DFT results

When a Ga atom (neighbours O at 1.82, 1.83 and 1.83 Å; nearest metal Zn at 2.77 Å; 1.51 Å from the defect) with the most spin in its sphere at an O vacancy (charge +1; the missing O was bonded to 1 Ga and 2 Zn; nearest metals Ga at 1.5 Å, Zn at 1.8 Å, Zn at 2.1 Å, Zn at 3.4 Å and Ga at 3.6 Å) in low-density amorphous structure of InGaZnO$_{4}$ at 5.24 grams per cubic centimetre is calculated with LAK on r²SCAN geometries (remark: a learned potential made the glass; this form is never the stable one in HSE06), the net s spin on the atom (in its PAW sphere) is 0.050 electrons, the net p spin on the atom (in its PAW sphere) is 0.073 electrons and the net d spin on the atom (in its PAW sphere) is 0.014 electrons.